Formula, Space group, System, Functional, Remark, Result
monoclinic hafnium(IV) oxide, -, "substitutional manganese impurity at the hafnium site, charge 0, spin 3/2, about C1 symmetry, nucleus: Hf with 7 O at 2.04 to 2.22 Å, 3.1 Å from the atom with the most spin", DD-PBE0 on HSE06 geometries, -, net spin on the atom (in its Voronoi cell) 0.003 electrons
Si (elemental silicon), -, "native silicon interstitial neighboring germanium at a substitutional site, charge +1, spin 1/2, about Cs symmetry, nucleus: Si with 4 Si at 2.35 to 2.37 Å, 4.47 Å from the atom with the most spin", HSE, this charge is never the stable one, net spin on the atom (in its Voronoi cell) 0.024 electrons; net s spin on the atom (in its PAW sphere) 0.007 electrons; net p spin on the atom (in its PAW sphere) 0.007 electrons
zinc-blende SiGe, F-43m, "vacancy of Ge next to a vacancy of Si, an ordered alloy, charge -2, spin 1, about Cs symmetry, nucleus: Ge with 4 Si at 2.40 to 2.43 Å, 4.06 Å from the atom with the most spin, mean of 2 alike", HSE, -, net spin on the atom (in its Voronoi cell) 0.032 electrons; net s spin on the atom (in its PAW sphere) 0.004 electrons; net p spin on the atom (in its PAW sphere) 0.016 electrons; net d spin on the atom (in its PAW sphere) 0.001 electrons
3C-SiC, F-43m, "interstitial C, 3C polytype, charge +1, spin 1/2, about D2 symmetry, nucleus: Si with 4 C at 1.88 to 1.90 Å, 3.49 Å from the atom with the most spin, mean of 4 alike", r2SCAN on HSE06 geometries, -, net spin on the atom (in its Voronoi cell) 0.000 electrons
bixbyite diindium trioxide, -, "substitutional cobalt impurity at the indium site, charge +1, spin 1/2, on the In site with 6 O at a mean 2.18 Å, about S6 symmetry, nucleus: Co with 6 O at 1.94 Å, part of the defect and with the most spin", r2SCAN on HSE06 geometries, -, net spin on the atom (in its Voronoi cell) 1.043 electrons
alpha-quartz silicon(IV) oxide, -, "native oxygen interstitial neighboring a native oxygen interstitial, charge -1, spin 1/2, about C1 symmetry, nucleus: Si with 5 O at 1.63 to 1.97 Å, 2.72 Å from the atom with the most spin", HSE, -, net spin on the atom (in its Voronoi cell) -0.001 electrons; net s spin on the atom (in its PAW sphere) -0.001 electrons; net p spin on the atom (in its PAW sphere) -0.001 electrons
GaP (gallium monophosphide), -, "phosphorus–gallium divacancy, charge +2, spin 1, about Cs symmetry, nucleus: P with 4 Ga at 2.36 to 2.38 Å, 6.61 Å from the atom with the most spin, mean of 2 alike", HSE, -, net spin on the atom (in its Voronoi cell) 0.040 electrons; net s spin on the atom (in its PAW sphere) 0.002 electrons; net p spin on the atom (in its PAW sphere) 0.025 electrons
cassiterite (tin(IV) oxide), -, "missing tin atom, charge -2, spin 1, about Ci symmetry, nucleus: Sn with 6 O at 2.02 to 2.08 Å, 2.07 Å from the atom with the most spin, mean of 2 alike", PBEsol on HSE06 geometries, this charge is never the stable one, net spin on the atom (in its Voronoi cell) -0.006 electrons
beta-trisilicon tetranitride, -, "iron interstitial defect, charge +2, spin 2, about Ci symmetry, nucleus: Si with 4 N at 1.72 to 1.78 Å, 3.47 Å from the atom with the most spin, mean of 2 alike, the 2nd highest in isotropic coupling's size of 3 such", HSE, -, net spin on the atom (in its Voronoi cell) 0.002 electrons; net d spin on the atom (in its PAW sphere) 0.001 electrons
m-zirconium(IV) oxide, -, "substitutional chlorine impurity at the oxygen site, charge 0, spin 1/2, on the O site with 3 Zr at a mean 2.09 Å, about C1 symmetry, nucleus: Zr with 7 O at 2.06 to 2.30 Å, 5.58 Å from the atom with the most spin", DD-PBE0 on HSE06 geometries, -, net spin on the atom (in its Voronoi cell) 0.005 electrons
InP (indium monophosphide), -, "native indium interstitial, charge +2, spin 1/2, about Td symmetry, nucleus: P with 5 In at 2.62 to 2.69 Å, 2.62 Å from the atom with the most spin, mean of 4 alike", HSE, -, net spin on the atom (in its Voronoi cell) 0.053 electrons; net s spin on the atom (in its PAW sphere) 0.008 electrons; net p spin on the atom (in its PAW sphere) 0.013 electrons; net d spin on the atom (in its PAW sphere) 0.007 electrons
GaAs (gallium monoarsenide), -, "missing arsenic atom, charge +2, spin 1/2, about C3v symmetry, nucleus: Ga with 3 As at 2.40 Å, 4.5 Å from the atom with the most spin", HSE, this charge is never the stable one, net spin on the atom (in its Voronoi cell) 0.106 electrons; net s spin on the atom (in its PAW sphere) 0.002 electrons; net p spin on the atom (in its PAW sphere) 0.037 electrons; net d spin on the atom (in its PAW sphere) 0.001 electrons
InGaZnO₄ (indium gallium zinc oxide), P2/m, "zinc-on-gallium antisite defect neighboring a substitutional silicon impurity at the gallium site, Ga and Zn ordered in rows, charge +1, spin 1/2, about C1 symmetry, nucleus: Si with 4 O at 1.64 to 1.68 Å, part of the defect, 5.18 Å from the atom with the most spin", r2SCAN on HSE06 geometries, -, net spin on the atom (in its Voronoi cell) 0.000 electrons
HfZrO4, Pc, "vacancy of O, polar orthorhombic phase, Hf and Zr in alternate (001) planes, charge +1, spin 1/2, on the O site with 1 Hf and 2 Zr at a mean 2.11 Å, about C1 symmetry, nucleus: Hf with 6 O at 2.03 to 2.18 Å, 3.92 Å from the atom with the most spin", HSE, -, net spin on the atom (in its Voronoi cell) 0.174 electrons; net s spin on the atom (in its PAW sphere) 0.003 electrons; net p spin on the atom (in its PAW sphere) 0.005 electrons; net d spin on the atom (in its PAW sphere) 0.066 electrons
Si₂N₂O (disilicon dinitride oxide), Cmc2₁, "substitutional copper impurity at the silicon site, charge +1, spin 2, about C1 symmetry, nucleus: Si with 1 O at 1.61 Å and 3 N at 1.70 to 1.76 Å, 3.0 Å from the atom with the most spin", PBEsol on HSE06 geometries, -, net spin on the atom (in its Voronoi cell) 0.004 electrons
alpha-aluminum(III) oxide, R3̄c, "substitutional nitrogen impurity at the oxygen site neighboring a substitutional nitrogen impurity at the oxygen site, charge +1, spin 1/2, about C1 symmetry, nucleus: Al with 5 O at 1.84 to 1.99 Å and 1 N at 1.93 Å, 1.93 Å from the atom with the most spin", HSE, -, net spin on the atom (in its Voronoi cell) 0.001 electrons; net s spin on the atom (in its PAW sphere) -0.001 electrons; net p spin on the atom (in its PAW sphere) -0.002 electrons; net d spin on the atom (in its PAW sphere) 0.001 electrons
rutile (titanium(IV) oxide), -, "substitutional aluminum impurity at the titanium site, charge +1, spin 1, about Cs symmetry, nucleus: O with 2 Ti at 1.90 to 2.01 Å and 1 Al at 1.91 Å, 2.68 Å from the atom with the most spin", r2SCAN on HSE06 geometries, -, net spin on the atom (in its Voronoi cell) 0.059 electrons